Task: estimate the RPBE//rev-vdW-DF2 result for atomic H adsorbate/Ru(0001) system (remark: the same calculation in rev-vdW-DF2 missed its lab check).
Answer: formation energy referenced to gas-phase H₂ -0.47 eV

Task: estimate the r2SCAN with half a core hole result for an O atom (neighbours Zn at 1.93 Å (which has 4 O), Zn at 1.95 Å (4 O), Zn at 1.99 Å (4 O), Zn at 2.03 Å (3 O); 2.96 Å from the defect) at an O vacancy (charge 0; the missing O was bonded to 1 In, 1 Ga and 1 Zn; nearest metals In at 1.1 Å, Zn at 1.8 Å, Ga at 2.9 Å, Zn at 3.1 Å and Zn at 3.3 Å) in amorphous oxide with a metal composition of In:Ga:Zn = 1:1:4 (broadened by 1 eV, energy scale aligned to the experimental peak of ZnO) (remark: such values missed their lab check; a learned potential made the glass).
Answer: O K-edge XANES onset energy at σ = 0.25 Mb 531.69 eV, intensity-weighted mean energy of the O K-edge absorption (528–548 eV) 538.73 eV and O K-edge absorption peak energy (single peak) 536.9 eV

Task: estimate the HSE06-D3(BJ)//r2SCAN+rVV10 with a ωB97M-V cluster correction result for the etch step (*O)2SiF2 + CHF3(g) → (*O)SiF3 + *OCHF2 (CHF3 breaking the Si-O back bond; once the site has reacted with 1 HF) on amorphous SiO2 with 4.1 OH per nm² (at the Si that starts bonded to F at 1.57, F at 1.58, O at 1.60 and O at 1.61 Å, whose 1.61 Å bond breaks, 1.45 nm² cell) (remark: not checked against measurements; one patch of a glass that a learned potential made; one site of one small amorphous model; the surface is metastable, as it has a lower form).
Answer: adsorption energy E_ads before reaction (negative = exothermic) -0.34 eV and reaction energy from separated reactants to product -0.32 eV

Task: estimate the LAK on r2SCAN geometries result for an In atom (neighbours O at 2.06, 2.13, 2.14, 2.14 and 2.31 Å; nearest metal Zn at 2.96 Å; 2.16 Å from the defect) at an O vacancy (charge +1; the missing O was bonded to 3 In; nearest metals In at 2.1 Å, In at 2.2 Å, In at 2.3 Å, Zn at 2.9 Å and Ga at 3.4 Å) in amorphous InGaZnO4 (cooled at 3 K/ps) (remark: a learned potential made the glass; this form is never the stable one in HSE06).
Answer: s-projected atomic spin population (PAW sphere) 0.022 electrons, atomic p spin population (PAW sphere) 0.024 electrons and net spin of d character in the atom's projector augmented-wave sphere 0.010 electrons

Q: What does optB88-vdW//rev-vdW-DF2 give for Mo(CH₂CHCH₂)₂* on Mo(110) (remark: the same calculation in rev-vdW-DF2 missed its lab check)?
A: The E_form (ref. Mo(s), CH₄(g), H₂(g)) is 3.39 eV.

Task: estimate the transition-state theory on optB88-vdW//r2SCAN+rVV10 result for the reaction O-[C4H12NSi]* + MoO2Cl2 → O-MoOCl2(O[C4H12NSi])* at a full inhibitor layer of bis(dimethylamino)dimethylsilane (bound by SiMe2(NMe2)2 + H* → SiC4H12N* + C2H7N; 1.8 per nm²), less one molecule per cell, on OH-terminated amorphous Al₂O₃ (7.2 OH nm⁻²) (A = 1.11 nm², P = 10 Pa) (remark: not checked against measurements; an unconfirmed saddle; one patch of a glass that a learned potential made; other bonds change too; the slab has a lower form; with estimated vibrations).
Answer: log10 of the first-order rate constant for reaction of the adsorbed species, in s⁻¹, at 400 °C 5.0

Task: estimate the HSE06-D3(BJ)//r2SCAN+rVV10 with a ωB97M-V cluster correction result for the reaction H* + H* → H2(g) (recombinative desorption) at the two atoms of one dimer (Ge-H and Ge-H) on H-covered Ge(001)-2×1, strained by −3.0% in its plane (2.41 nm² cell) (remark: r2SCAN+rVV10 missed its lab check on barriers).
Answer: activation barrier 2.51 eV and energy barrier of the reverse surface reaction, from adsorbed products 1.13 eV

Task: estimate the one-shot HSE06 on r2SCAN+rVV10 orbitals and geometries result for an unsupported 6-cation-layer HfO₂ (001) slab cleaved from the monoclinic P21/c phase (2 × (O → NH) per face per cell, cell area 26 Å²) (remark: not checked against measurements).
Answer: E_surf (mean of both faces, relative to the crystal and free NH3 and H2O at 0 K) 2.78 J m⁻², relative energy (references: monoclinic P21/c bulk, free NH₃ and free H₂O, 0 K) 761.5 meV per cation and energy per O-to-NH exchange on the clean film by reaction with NH₃ and loss of H₂O (products minus reactants) 0.954 eV

Q: What does ωB97M-V//r2SCAN+rVV10 with a CCSD(T) cluster correction give for the etch step (*Ge)2(*GeH)SiH + HCl(g) → (*Ge)2SiHCl + *GeH2 (HCl breaking the Si-Ge dimer bond; Ge in place of three of the site's Si neighbours) on Si(100)-(2×1) passivated with one H per dimer atom (two per dimer) (1.18 nm² surface cell) (remark: r2SCAN+rVV10 missed its lab check on barriers)?
A: The activation energy from the adsorbed state is 1.62 eV, the TS energy relative to separated reactants is 1.47 eV, the reverse activation energy is 2.28 eV and the max_(i<j) (Ej − Ei) along the reaction path is 1.62 eV.

Task: estimate the DFT-r2SCAN result for an In atom (with a share of the trapped electrons; neighbours O at 2.11, 2.17, 2.33, 2.37 and 2.44 Å; nearest metal Ga at 2.60 Å; 2.51 Å from the defect) at interstitial H (charge -1; as a hydroxyl; nearest metals In at 2.4 Å, In at 2.5 Å, In at 2.6 Å, Ga at 2.8 Å and In at 3.1 Å) in amorphous In-Ga oxide (In:Ga = 2:1) (remark: a learned potential made the glass; the structure isn't a minimum in HSE06; it may ionize in a larger cell; metals trap two of the electrons, and in HSE06 such forms are almost never as stable as charge +1).
Answer: increase in s-electron count within the atomic sphere relative to the same atom without the defect 0.08

Task: estimate the r2SCAN ΔSCF result for the point defect P_Al in AlN (charge 0, atom: Al with 5 N at 1.94 to 2.06 Å, 4.8 Å from the defect) (remark: such values missed their lab check, which had only other elements).
Answer: Al 2p core-level binding energy shift from the defect-free crystal -0.42 eV, initial-state Al 2p binding-energy shift with respect to the pristine crystal -0.32 eV and ΔEB(Al 2p) due to final-state effects (vs. the pristine host) -0.10 eV

Q: What does rev-vdW-DF2 give for the CCHCHCHCH ring adsorbed on Co/Si-terminated CoSi₂(110) (remark: this method missed its lab check)?
A: The ΔE_form (ref. CH₄(g) and H₂(g)) is 5.53 eV.

Task: estimate the PBE0-D3(BJ) on r2SCAN+rVV10 geometries result for the reaction Nb-O + H2O → Nb-OH + H-O of one molecule with one Nb-O bond in amorphous Nb2O5 (at one 1.86 Å bond picked for a low transition state and for a low product, with the attacked Nb bonded to 5 O, and the leaving O to 2 Nb at an angle of 110° to the bond) (remark: a learned potential made the glass; the attacked bond doesn't fully break).
Answer: computed Eg (Γ point, TS) 4.85 eV and computed Γ-point electronic gap of the cell in the reaction's final state 4.84 eV

Task: estimate the harmonic transition-state theory on RPBE//rev-vdW-DF2 result for CCN(ads) → C2(ads) + N(ads) on the Rh(111) surface.
Answer: log10(kf/s⁻¹) at 200 °C -14.0, log10(kf/s⁻¹) at 300 °C -9.5, log10(kf/s⁻¹) at 400 °C -6.3 and 300 °C reverse rate constant per site at unit coverages, log10(k/s⁻¹) -2.9

Task: estimate the PBE0-D3(BJ)/SMD//B3LYP-D4 with no outer waters result for the aqueous conversion of [Pb(OH)2(H2O)2] (distorted seesaw, singlet) to [Pb(OH)2(H2O)] (trigonal pyramidal, singlet) (mass-balanced with liquid-phase water) (remark: not checked against measurements).
Answer: standard Gibbs free energy change at 25 °C -7.4 kJ mol⁻¹

Task: estimate the transition-state theory on rev-vdW-DF2//r2SCAN+rVV10 result for the reaction [C6H5N]H* + Hf(NMe2)4 → [C6H5N]Hf(NMe2)3* + HNMe2 (Hf(NMe2)4 = tetrakis(dimethylamido)hafnium) at a full inhibitor layer of aniline (bound by aniline → C6H6N* + H*; 4.5 per nm²), less one molecule per cell, on bare (001) face of TiSi₂ in the C54 structure (Strukturbericht notation) (A = 1.57 nm², P = 10 Pa) (remark: not checked against measurements; the slab has a lower form; with estimated vibrations).
Answer: activation energy of the reaction from the adsorbed state, from the local Arrhenius slope at 250 °C 1.65 eV and log10 of the first-order rate constant for reaction of the adsorbed species, in s⁻¹, at 250 °C -7.7